Simulation summary

(3NH2 + NH3)/AlN(0001) with one adsorbate on each top-layer Al, surface Al atom (bonded to 3 N, and to F of the adsorbate; 1.9 Å below the adsorbate-free surface's top heavy atom) beside reacted XeF2 (split into Xe (with no bond to the surface), F (with no bond to the surface) and F (on Al)), at a coverage of 1.00/nm²
functional: r²SCAN+rVV10
remark: the slab has an unscreened polarization field; other products may be lower
d_min(Al–N): 1.87 Å
longest Al-N bond distance: 1.89 Å
r(Al_surf–F_ads): 1.71 Å